Crystal & Space group & Case & Theory & Remark & Isotropic component of the ¹⁸³W hyperfine interaction [MHz] \\
\hline
HfZrO4 & Pc & W on Hf's site next to a vacancy of Hf, polar orthorhombic phase, Hf and Zr in alternate (001) planes, charge -3, spin 1/2, about C1 symmetry, nucleus: W with 7 O at 1.82 to 2.32 Å, part of the defect and with the most spin & PBEsol on HSE06 geometries & transition-metal guests' couplings missed their lab check; much of the isotropic part may be the PAW potential's error; the PAW potential made test molecules' isotropic parts too large; the orbital term is left out, and may be large; the isotropic part lacks core polarization & -111 \\
monoclinic HfO$_{2}$ & P2$_{1}$/c, no. 14 & Sr$_{\mathrm{Hf}}$-W$_{\mathrm{Hf}}$ complex, charge +1, spin 1/2, about C1 symmetry, nucleus: W with 7 O at 1.80 to 2.24 Å, part of the defect, 3.87 Å from the atom with the most spin & DD-PBE0 on HSE06 geometries & transition-metal guests' couplings missed their lab check; this charge is never the stable one; the PAW potential made test molecules' isotropic parts too large; the isotropic part lacks core polarization & -0.04 \\